Computed values

Mn-Zn compound MnZn (Pm-3m, No. 221), substitutional Ga impurity at the Zn site (Ga_Zn), 25% Ga by DFT-PBEsol => density of states within about 0.4 eV of the Fermi level 0.654 states/eV per atom, spin polarisation near the Fermi level -44.82 %, net spin moment of the cell 10.32 μB, largest spin moment on one atom 2.553 μB
MgNiO2 (magnesium nickel oxide) (C2/m, No. 12) by r2SCAN+rVV10 => calculated widest gap near the Fermi level 1.548 eV, calculated gap between filled and empty levels 1.548 eV
MgBeO2 (Cm) by DFT-PBE => static permittivity 10.2
InSb (indium antimonide), slab model of the (110) surface, about 9 Å thick, with As for the outermost Sb by DFT-PBEsol => mean distance to the nearest neighbour 2.698 Å, height between the outermost atoms 7.071 Å, distance from a replaced site to the nearest atom of the rest of the film 2.646 Å
NbWCN (Pmma) by DFT-PBEsol => density of states within about 0.4 eV of the Fermi level 0.251 states/eV per atom
Be2TaVB2 (beryllium tantalum vanadium boride) (P-6m2, No. 187) by DFT-PBEsol => density of states within about 0.4 eV of the Fermi level 0.160 states/eV per atom
Sr3CaSi8 (strontium calcium silicide) (C222, No. 21) by PET-OMAD-S (machine-learned potential) => shear modulus (Hill average) 38.64 GPa, Young's modulus (Hill average) 94.62 GPa, highest zone-centre vibration of the computed cell 452.2 cm⁻¹, energy of mixing from SrSi2 and CaSi2 in the I41/amd structure 3.567 meV/atom, Poisson's ratio (Hill average) 0.225, longitudinal speed of sound in a polycrystal 5.661 km/s
BaSrTi2O6 (barium strontium titanium oxide) (P4mm, No. 99), substitutional In impurity at the Ti site (In_Ti) (site 1 of 2), 1 in 8 by DFT-PBEsol => substitution energy 6.82 eV
NiFe, (001) film, about 9 Å thick ({10-10} on the underlying hexagonal axes), with Mn for the outermost Fe by DFT-PBEsol => work function 4.63 eV
wurtzite SnC (P63mc), (10-10) surface, 15.4 Å film, hydrogen-capped by PW91 => ionization energy 4.40 eV
InAl4P3As2 (Cm, No. 8), substitutional Se impurity at the P site (Se_P) (next to 4 Al), 1 in 9 by WC => calculated widest gap near the Fermi level 1.092 eV, calculated gap between filled and empty levels 0.000 eV
Co2ZrSi2 (cobalt zirconium silicide) (I4/mmm, No. 139), substitutional Mo impurity at the Zr site (Mo_Zr), 1 in 5 by DFT-PBEsol => lattice constant a 3.669 Å, lattice constant c 9.615 Å, mean distance from the doped site to its 16 nearest neighbours 2.923 Å, change in volume per atom -1.611 %